According to DFT (PBE), rhombohedral VTiCN in R3m has a D(E) averaged from about 0.2 eV below to about 0.2 eV above E$_{F}$ of 0.438 states/eV per atom and an average Fermi velocity of 4.131 10⁵ m/s.